Simulation summary

t-phase ZrO2 (P42/nmc) with 6.25% Gd (cation-site basis) and 1.56% compensating O vacancies (O-site basis), clamped to the polar phase's (111) plane at -3% biaxial strain, in its own lowest orientation, one quasi-random Zr30Gd2O63 cell / r2SCAN+rVV10 (remark: this method missed its lab check; the tetragonal cell is distorted, and is tetragonal only on average) / mean static permittivity (at fixed strain): 27.4 / static permittivity normal to the film (at fixed strain, with its fourfold axis at about 55° to the film's normal): 23.3 / lowest principal static permittivity (at fixed strain): 18.6 / middle principal static permittivity (at fixed strain): 25.4 / highest principal static permittivity (at fixed strain): 38.2
gaseous Si(iBu)Cl3, name: trichloro(isobutyl)silane / ωB97X-D3(BJ) / Si-C distance (center to ligand): 1.848 Å / Si-Cl distance (center to ligand): 2.038 Å / smallest C-Si-Cl angle: 110 degrees / largest C-Si-Cl angle: 113 degrees / smallest Cl-Si-Cl angle: 107 degrees / largest Cl-Si-Cl angle: 108 degrees
wurtzite ZnO in #186, fluorine–tin complex (F_O–Sn_Zn), charge +1 / DFT (r2SCAN) (remark: such values missed their lab check) / initial-state O 1s binding-energy shift from the perfect crystal (one atom 3.1 Å from the defect's centre, the 3rd highest in value of 3 sorts there): 0.65 eV / initial-state O 1s binding-energy shift from the perfect crystal (one atom 3.1 Å from the defect's centre, the 2nd highest in value of 3 sorts there): 0.75 eV / initial-state O 1s binding-energy shift from the perfect crystal (mean over 2 atoms 3.1 Å from the defect's centre, the highest in value of 3 sorts there): 0.81 eV / initial-state O 1s binding-energy shift from the perfect crystal (mean over 2 atoms 3.4 Å from the defect's centre): 0.35 eV / initial-state O 1s binding-energy shift from the perfect crystal (mean over 2 atoms 3.6 Å from the defect's centre): 0.25 eV
gas-phase electron-impact dissociative ionization SnOF2 + e⁻ → O⁺ + SnF2 + 2e⁻ / CCSD(T)//ωB97X-D3(BJ) (remark: not checked against measurements) / thermochemical threshold energy at 0 K: 15.52 eV
isolated system of one neutral nickel atom and one neutral gold atom, lowest electronic state found, classical scattering by the repulsive part of the potential, by centre-of-mass energy / scalar-relativistic CCSD(T) (remark: not checked against measurements) / momentum-transfer cross section (at 100 eV): 4.45 Å²
α-quartz SiO2, vacancy–vacancy complex (Va_O–Va_O), charge -1, spin 1/2, about C2 symmetry, nucleus: O with 2 Si at 1.59 to 1.68 Å, 1.68 Å from the atom with the most spin, mean of 2 alike / hybrid DFT (HSE06) / isotropic ¹⁷O hyperfine coupling a: 4.86 MHz / axial ¹⁷O hyperfine coupling b (A∥ = a + 2b): -1.05 MHz / quadrupole coupling eQVzz/h of ¹⁷O: -5.64 MHz / field-gradient asymmetry η: 0.14 / net spin on the atom (in its Voronoi cell): 0.021 electrons / net p spin on the atom (in its PAW sphere): 0.002 electrons
amorphous HfO2 with 6.7 OH per nm², reaction [C5H7O2]* + HfCp2Me2 → Me* + [C5H7O2]Hf(C5H5)2Me* (HfCp2Me2 = bis(cyclopentadienyl)dimethylhafnium) at a full inhibitor layer of acetylacetone (enol) (bound by Hacac + OH* → C5H7O2* + H2O; 3.3 per nm²), 1.19 nm² cell, gas at 10 Pa / transition-state theory on r2SCAN+rVV10 (remark: not checked against measurements; a higher saddle may lie on the way; a product has no bond to the surface, and might desorb; an unconfirmed saddle; one patch of a glass that a learned potential made; the product can fall back, so it assumes a further step that takes 1 s; with estimated vibrations) / log10 of the net rate per site in s⁻¹, ignoring competing reactions (150 °C): -17.8 / log10 of the net rate per site in s⁻¹, ignoring competing reactions (250 °C): -15.4 / log10 of the net rate per site in s⁻¹, ignoring competing reactions (350 °C): -15.3
clean Ru(0001), tricarbonyl(2,3-dimethylbutadiene)ruthenium adsorbed on a full inhibitor layer of bis(dimethylamino)dimethylsilane (bound by SiMe2(NMe2)2 → SiC6H17N2* + ½ H2; 1.9 per nm²), less one molecule per cell,, 1.57 nm² cell / r2SCAN+rVV10 (remark: not checked against measurements) / molecular adsorption energy (negative if bound): -3.82 eV
amorphous GaZnO_x (Ga/Zn = 2/1), Ga atom (bonded to 4 O; 3.98 Å from the defect) at an O vacancy (charge 0; the missing O was bonded to 3 Ga; nearest metals Ga at 1.6 Å, Ga at 1.7 Å, Ga at 2.4 Å, Ga at 2.8 Å and Zn at 3.1 Å) / DFT (r2SCAN) (remark: such values missed their lab check; a learned potential made the glass; includes a lasting rearrangement of the glass) / quadrupole coupling C_Q of ⁷¹Ga: 22.0 MHz / field-gradient asymmetry η: 0.63
the aqueous equilibrium [Ru(H2O)6]²⁺ + C3H2O4²⁻ ⇌ [Ru(C3H2O4)(H2O)4] + 2 H2O, ligand, in any protonation state: malonate / PBE0-D3(BJ)/SMD//B3LYP-D4 with 12 explicit outer waters (remark: the same calculation in ωB97M-V/SMD missed its lab check; the method's mean absolute error on like measurements is 2.2 log units; a structure keeps a stray imaginary mode) / log10 of the binding constant at 25 °C: 9.8
free-standing Hf0.5Zr0.5O2 slab (parent phase: polar orthorhombic Pca21, orientation: (101), cation layers: 12), polar axis c, Hf and Zr in alternate planes, bare / r2SCAN on r2SCAN+rVV10 geometries (remark: not checked against measurements) / energy of the crystal that it was cut from relative to the bulk monoclinic (P21/c) phase: 54.6 meV per cation
pristine TiN(100), reaction [C6H4N3]* + MoO2Cl2 → Cl* + [C6H4N3]MoO2Cl* at a full inhibitor layer of benzotriazole (bound by benzotriazole → C6H4N3* + ½ H2; 5.0 per nm²), less one molecule per cell,, 1.78 nm² cell / r2SCAN+rVV10 (remark: an unconfirmed saddle) / reacting Mo-N distance at the transition state: 3.00 Å / reacting Cl-Ti distance at the transition state: 3.02 Å / reacting Mo-Cl distance at the transition state: 2.44 Å / reacting N-Ti distance at the transition state: 2.32 Å